Calculated properties

- FeAl6 (space group Cmcm): r2SCAN formation energy -0.13 eV/atom
- CaCr4C4 (space group I4/m): revTPSS formation energy -0.09 eV/atom
- Sr2InGe3 (space group P3m1): r2SCAN formation energy -0.52 eV/atom
- CaHgO2 (space group R-3m): HSE06 formation energy -1.77 eV/atom
- CeCrF6 (space group P312): r²SCAN+U formation energy -3.67 eV/atom
- Hf3TiSn4O12 (space group Pm): r2SCAN formation energy -2.63 eV/atom
- Ba4YAu7F32 (space group P1), ISPIN = 1: r2SCAN formation energy -2.36 eV/atom
- Bi3SbS6 (space group P-1), ISPIN = 1: r²SCAN+rVV10 formation energy -0.39 eV/atom